formula	space group	theory	calculated band-gap energy [eV]
B2 CaCd	Pm-3m	optB88-vdW	0.0